Calculated properties

yttrium disulfide [C2/m] | HSE06 | E_form: -1.94 eV per atom
Ba1 Mn2 O3 [Immm] | r2SCAN | E_form: -2.25 eV per atom
Al9 B1 Ca1 Hf1 O18 [P6₃/m] | r2SCAN | E_form: -3.33 eV per atom
Mg1 O3 Pb2 [Pnma] | r2SCAN | E_form: -1.74 eV per atom
La1 Th1 [P4/mmm] | r2SCAN+rVV10 | E_form: 0.06 eV per atom
B2 K2 O6 Sn1 [R3̄m] | r2SCAN | E_form: -2.30 eV per atom
Sn2WO5 [P21/c] | HSE06+D3 | E_form: -1.68 eV per atom
In1 Nb1 S2 [P6̄m2] | r2SCAN+rVV10 | E_form: -1.04 eV per atom